First-principles data

r2SCAN gives the B-C pair (B_Al–C_N) in wurtzite AlN in P63mc, no. 186 (charge 0, C1 but nearly Cs symmetry, atom: the defect's C, with 1 B and 3 Al as neighbours) an Einstein frequency along the stiffest axis (all other atoms fixed) of 715 1/cm, an Einstein-oscillator wavenumber ν̃_E for one atom vibrating along its second-stiffest axis in an otherwise rigid lattice of 606 1/cm and a lowest principal Einstein frequency of the atom with the rest of the lattice held fixed of 499 1/cm.

r2SCAN gives N on O's site next to Sc on Hf's site in HfZrO4 in Pc (polar orthorhombic phase, Hf and Zr in alternate (001) planes, charge 0, at a 3-fold site of O, C1 symmetry, atom: the defect's N, with 1 O, 1 Hf, 1 Sc and 2 Zr as neighbours) an Einstein frequency along the stiffest axis (all other atoms fixed) of 671 1/cm, an Einstein-oscillator wavenumber ν̃_E for one atom vibrating along its second-stiffest axis in an otherwise rigid lattice of 558 1/cm and a lowest principal Einstein frequency of the atom with the rest of the lattice held fixed of 395 1/cm.

HSE06 at r2SCAN's lattice predicts that the C-Nb pair (C_O–Nb_Zr) in monoclinic ZrO2 (charge -2, at a 4-fold site of O, C1 symmetry, atom: the defect's C, with 1 Nb, 3 Zr and 2 O as neighbours) has an Einstein frequency along the stiffest axis (all other atoms fixed) of 765 1/cm.

PBEsol at r2SCAN's lattice gives Si on Hf's site next to a vacancy of O in HfSiO4 in I41/amd (charge -1, C1 symmetry, atom: the defect's Si, with 3 O as neighbours) an Einstein frequency along the stiffest axis (all other atoms fixed) of 369 1/cm.